GaPtGe [No. 216] was studied in DFT-r2SCAN, where its ΔHf equals -0.49 eV per atom.

CuBa2GeSi2 [No. 44] was studied in r2SCAN+rVV10, where its ΔHf equals -0.50 eV per atom.

TaW5 [Cmmm] was studied in DFT-r2SCAN, where its ΔHf equals -0.07 eV per atom.

WNbB [No. 63] was studied in DFT-r2SCAN, where its ΔHf equals -0.56 eV per atom.

Ga3Co4Ta [No. 139] was studied in DFT-r2SCAN, where its ΔHf equals -0.27 eV per atom.

PtNiO2 [No. 166] was studied in DFT-r2SCAN, where its ΔHf equals -0.92 eV per atom.

LaNbSi [P4/nmm] was studied in r2SCAN+rVV10, where its ΔHf equals -0.61 eV per atom.

Within DFT-r2SCAN, MoYN2 [No. 2] is found to have a ΔHf of -1.16 eV per atom.